According to r2SCAN meta-GGA, B substituting for In (BIn) in cubic indium sesquioxide (In site with C2 symmetry, charge state +2, B relaxed off-site) has a boron–oxygen separation for the 4th closest O in the combined coordination environment of B and its unrelaxed site of 1.55 Å, a B–O bond-stretching force constant (4th closest O atom among the neighbours of B and of its original site) of 3.5 eV/Å², a boron–oxygen separation for the 5th closest O in the combined coordination environment of B and its unrelaxed site of 2.51 Å, a B–O bond-stretching force constant (5th closest O atom among the neighbours of B and of its original site) of 1.2 eV/Å², a boron–oxygen separation for the 6th closest O in the combined coordination environment of B and its unrelaxed site of 3.23 Å and a B–O bond-stretching force constant (6th closest O atom among the neighbours of B and of its original site) of -0.6 eV/Å².
According to DD-PBE0 on HSE06 geometries, a Si–Te defect pair (SiGa–TeP) in zincblende gallium monophosphide (charge +1, spin 1/2, about C3v symmetry, nucleus: Si with 3 P at 2.24 Å and 1 Te at 2.87 Å, part of the defect and with the most spin) (remark: this charge is never the stable one; the isotropic part lacks core polarization) has a ²⁹Si isotropic hyperfine coupling constant of -220 MHz and an axial component b of the ²⁹Si hyperfine tensor (A∥ = a + 2b) of -43.5 MHz.
At the HISS level, Si-on-N substitution near the Si3N4/polar GaN interfaces (3.9 Å deep in GaN, interface 1, Ga-face (0001) GaN/Si3N4) (remark: one site in one model; a metastable level in HSE06; includes a wider rearrangement of the stack; the same calculation in HSE06 missed its lab check) shows a (+2/+1) charge transition level above the VBM of GaN of 3.07 eV and a (+1/0) charge transition level above the VBM of GaN of 2.57 eV.
According to r2SCAN+rVV10, Hf0.75Zr0.25O2 (Pca2₁) doped with Ti at 3.12% of the cation sublattice (zero stress, single Hf23Zr8TiO64 SQS, homogeneous polarization switching via Pbcm, O ions crossing the cation planes) has an average anion displacement relative to the cations of 0.692 Å and a mean effective charge of an anion over its switching displacement of -2.04 e.
According to PBEsol ΔSCF on r2SCAN geometries, a Ge–Ti defect pair (GeSi–TiSi) in 4H-carborundum (4H polytype, charge 0, on the Si site with 4 C at 1.89 to 1.90 Å and the Si site with 4 C at 1.88 to 1.89 Å, atom: C with 2 Si at 1.86 Å, 1 Ge at 1.95 Å and 1 Ti at 2.01 Å, 2.0 Å from the defect) (remark: such values missed their lab check) has a C 1s BE shift referenced to the same crystallographic site in the pristine host of -0.34 eV and a ΔE_B(C 1s) relative to the perfect-crystal C site average of -0.31 eV.
At the r2SCAN meta-GGA level, cobalt at a Σ3 (112)[1-10] symmetrical tilt grain boundary in face-centered cubic rhodium (sitting substitutionally on Rh positions, solute excess counted as 1.41 solute atoms per nm²) shows a shortest Co-Rh contact of 2.54 Å, a Bader charge of the Co solute of 0.46 e, a solute-induced expansion normal to the boundary (relative to the clean boundary) of -0.03 Å and a μ(Co solute) of 2.16 Bohr magnetons.
At the rev-vdW-DF2 level, the reaction iPr-amd* → CH3CH(CH3)NC(CH2)NCH(CH3)CH3* + H* on Al/Cu-terminated η2-CuAl(001) (axes b < c < a) (iPr-amd: N,N'-diisopropylacetamidinate) shows a C-H bond length in the transition state (breaking bond) of 1.87 Å, a transition-state imaginary-mode wavenumber with immobile slab atoms, sign dropped of 407 1/cm, a total net Bader charge of the adsorbed species in the TS geometry of -1.54 e and a ΔZPE‡ (forward) of -0.26 eV.
At the HSE06-D3(BJ)//r2SCAN+rVV10 level, the reaction O-H* + O-Ta(NtBu)(NEt2)2* → (O)2Ta(NtBu)(NEt2)* + HNEt2 (later ligand exchange; following O-H* + Ta(NtBu)(NEt2)3 → O-Ta(NtBu)(NEt2)2* + HNEt2; the grafted Ta is bonded to one O and two OH of the surface) on α-Al2O3(0001) bearing 15.3 bridging OH per nm² (hydroxylated) (A_cell = 1.37 nm²) (remark: not checked against measurements) shows a ΔE_rxn (to separated products) of 1.79 eV, a reaction energy to the separated products, at the best site found of 0.15 eV, a reaction energy to the bound products, pre-desorption of 0.02 eV and a desorption energy of the gas-phase product of 1.77 eV.
At the rev-vdW-DF2//r2SCAN+rVV10 level, the reaction Zr(NMe2)4* → Zr vacancy + Zr(NMe2)4(g) at a top Zr atom (originally bonded to 6 F) on amorphous form of ZrF4 (1.39 nm² slab cell) (remark: not checked against measurements; a state may be metastable; one site of one small amorphous model) shows an energy cost of releasing the etch product from the surface into the gas phase of 2.09 eV.
According to PBEsol on r2SCAN geometries, B on Zr's site in amorphous Ru50Zr50 (mean over sites) (remark: not checked against measurements; a learned potential made the glass; some hops differ from the host atom's; only 1 site gave a value; sites were chosen for an easy hop of the host's atom) has an attractive interaction energy with a neighbouring Zr vacancy (negative if repulsive) of -0.45 eV.
At the r2SCAN+rVV10 level, manganese cluster (n = 4) on a bare TiC(100) substrate (lowest-energy 2D structure, lying flat) shows a shortest intracluster Mn–Mn distance of 2.55 Å, a minimum distance to surface C atoms of 1.96 Å, a Q_Bader of the cluster of 1.17 e, a Σm_Hirshfeld over the cluster atoms (spin only) of 1.2 Bohr magnetons and an adhesion energy relative to the free cluster frozen in its supported geometry (positive = bound) of 7.74 eV.
According to G0W0@ωB97X-D3(BJ)//ωB97X-D3(BJ), gaseous BCl(NH2) (name: amidochloroboron) (remark: not checked against measurements) has a negative of the energy of occupied level 7 relative to vacuum, counted from the highest, degenerate levels grouped of 15.1 eV, a negative of the energy of occupied level 8 relative to vacuum, counted from the highest, degenerate levels grouped of 18.0 eV, a negative of the energy of occupied level 9 relative to vacuum, counted from the highest, degenerate levels grouped of 18.3 eV, a negative of the energy of occupied level 10 relative to vacuum, counted from the highest, degenerate levels grouped of 25.5 eV and a negative of the energy of occupied level 11 relative to vacuum, counted from the highest, degenerate levels grouped of 28.2 eV.
According to HSE06 on r2SCAN geometries, an O atom (bonded to 2 Ga and 1 Zn; 3.54 Å from the defect) at interstitial H (charge +1; as a hydroxyl; nearest metals Ga at 2.5 Å, In at 2.6 Å, In at 2.8 Å, In at 2.8 Å and In at 3.1 Å) in amorphous In-Ga-Zn-O (In:Ga:Zn = 2:3:1) (remark: such values missed their lab check; a learned potential made the glass) has a ¹⁷O quadrupole coupling constant (C_Q) of -4.36 MHz.
At the r2SCAN+rVV10 level, FE Hf0.5Zr0.5O2(001) (Pca2_1) between Si-terminated CoSi2(001) plates with no voltage across them (8 cation planes thick, ordered alloy, fluorite-type CoSi2 strained to fit the film, abrupt single-domain model, polarization counted from cubic fluorite, with 1/2 O added for each outermost cation at its top interface, polarized away from the top interface, at the interface that the polarization points away from) (remark: not checked against measurements; the electrode is strained by up to 5.1%) shows an interplanar distance from the film's interfacial cation layer to the nearest electrode plane of 2.94 Å, an interface-plane rumpling on the electrode side of 0.10 Å, a net charge of the nearer electrode half by Bader partitioning, normalised to interface area of 8.47 e/nm², an average net Bader charge of the outermost O in the film of -1.49 e and a signed distance from the film's outermost cation plane to its outermost oxygen atom (outward positive) of 1.30 Å.
At the RPBE//r2SCAN+rVV10 level, the etch step F(g) → F (on the site's own Sn), with none of the surface's bonds parted (the first reaction of F• near the Sn-Si back bond of (*Si)2SnF2; once the site has reacted with 1 F2; Sn in place of the reacting Si atom) on mono-F-terminated Si(100)-(2×1) (one F bonded to each dimer atom) (1.18 nm² slab cell) (remark: r2SCAN+rVV10 missed its lab check on barriers; a barrierless path may exist; another bond may react more easily; its electronic state is in doubt; semilocal DFT tends to lower or remove radicals' barriers; the etchant has already bound at the start; the saddle may be that of another motion) shows an activation barrier from the start of the path of 0.02 eV and a relative energy of the transition state, with the separated reactants as zero of -2.92 eV.
According to DD-r2SCAN, a Be–vacancy defect pair (BeGa–VO) in beta-gallia (C2/m, #12) (Ga site: 4-fold O coordination, mean distance 1.84 Å, O site: 3-fold Ga coordination, mean distance 1.91 Å, net moment 1 μB (q = 0) and 0 μB (q = -1), metastable geometry for q = -1) (remark: one charge is never the lowest (negative U); the host also self-traps holes; from an extrapolated curve; such barriers missed their lab check, and real ones can be far lower) has a Marcus activation energy for hole capture by the defect in charge state -1 of 1.22 eV.